Calculated properties

crystal & space group & system & functional & remark & heat of solution of La from bulk lanthanum [eV] \\
\hline
W & Pm-3n & La on W's site, the lowest of the inequivalent sites & RPBE on r2SCAN geometries & not checked against measurements & 4.56 \\